Compound  Space group  System  Method  Remark  Smallest-magnitude principal value of the ²⁹Si hyperfine tensor [MHz]  ²⁹Si hyperfine parameter A_2 (principal values ordered by magnitude) [MHz]  ²⁹Si HF tensor principal value A_ii (largest in magnitude) [MHz]
4H-SiC  P63mc  S on C's site next to a vacancy of Si, 4H polytype, charge 0, spin 1, on the hexagonal site of C and the hexagonal site of Si, about Cs symmetry, nucleus: Si with 4 C at 1.83 to 1.90 Å, 1.83 Å from the atom with the most spin, mean of 2 alike  hybrid DFT (HSE06)  the isotropic part lacks core polarization  13.1  13.4  13.6